Computed values

## amorphous InGaZnO4 of low density (4.75 g/cm³), 12 non-hydroxyl O atoms (those within 4 Å of the defect) at interstitial H (charge -1; as a hydroxyl; nearest metals In at 2.7 Å, In at 2.8 Å, In at 2.8 Å, Ga at 2.8 Å and Ga at 2.9 Å)
r2SCAN results
remark: not checked against measurements; a learned potential made the glass; it may ionize in a larger cell; metals trap two of the electrons, and in HSE06 such forms are almost never as stable as charge +1; includes a lasting rearrangement of the glass; without the cell's charged background, about 0.2 eV higher per unit of positive charge
mean initial-state O 1s binding-energy shift (relative to the same atoms without the defect): 0.04 eV